compound & system & theory & remark & quadrupolar coupling C_Q(²H) [MHz] & η$_{Q}$ \\
\hline
a-InGaZnO$_{4}$ obtained at a quenching rate of 3 K ps⁻¹ & H atom (neighbours In at 1.85 Å (which has 4 O); nearest O at 2.52 and 2.60 Å) at an O vacancy holding one H (charge +1; as H on metal; the missing O was bonded to 3 Ga; nearest metals Ga at 1.6 Å, Ga at 2.1 Å, Ga at 2.7 Å, Ga at 2.8 Å and In at 3.3 Å) & r2SCAN meta-GGA & such values missed their lab check, which had only other elements; a learned potential made the glass; includes a lasting rearrangement of the glass & 0.036 & 0.33 \\